{"compound": "bare β-Si3N4(10-10)", "system": "surface N atom (bonded to 3 Si; 2.1 Å below the adsorbate-free surface's top heavy atom) beside reacted AlMe3 (split into CH3Al (on N) and 2 × CH3 (on Si)), coverage 0.76 per nm²", "method": "HSE06 ΔSCF on r²SCAN+rVV10 geometries", "remark": "its lab check passed, but had no case like this; other products may be lower", "core-level N 1s binding energy (from the vacuum level of the adsorbate-free surface, calibrated to one measured line) [eV]": 402.80, "core-level N 1s binding-energy shift (relative to the substrate's own line) [eV]": -0.79}